Simulation summary

- tetragonal TiTa2Nb3 (space group P4/mmm, No. 123): DFT-PBEsol density of electronic states g(E) within roughly 0.2 eV on either side of the Fermi level 1.628 states/eV per atom